Simulation summary

Formula, Symmetry, Case, Functional, Remark, Result
K4WO5, I4, (110) in-plane biaxial strain of +2%, PBEsol+D3(BJ)-ATM, -, mean electron effective mass 0.74 electron masses
PtPdGeSi, Pm, uniaxial strain ∥ [001]: +1%, DFT-PBEsol, -, "density of states within about 0.2 eV of the Fermi level 0.261 states/eV per atom; energy relative to the unstrained cell 0.730 meV/atom; uniaxial stress, positive in tension 1.398 GPa"
CaCoSb2, P4/nmm, under 6 GPa, DFT-HSE06, -, net magnetic moment 0.45 μB per atom
SnHfBr6, C2/m, -, rev-vdW-DF2, without LO-TO splitting, highest zone-center phonon frequency 199 cm⁻¹